DFT results

HSEsol gives tetragonal Al4AuCuHf6 (space group I4/mmm, tetragonal) a V/N of 18.1 Å3/atom.

PBEsol+SOC gives BaMnAs (space group P4/nmm) (at 4.5 GPa) a DOS near EF (about ±0.2 eV) of 0.463 states/eV per atom, a maximum spin magnetic moment on a single atom of 1.865 μB and a largest absolute orbital contribution to an atom's magnetic moment of 0.024 μB.